DFT results

Q: What does LDA give for InGaN₂ (P3m1)?
A: The density is 6.778 g/cm³, the mean distance to the nearest neighbour is 1.991 Å, the lattice constant a is 3.320 Å, the lattice constant c is 10.91 Å and the mean distance from the Ga site to its 4 nearest neighbours is 1.982 Å.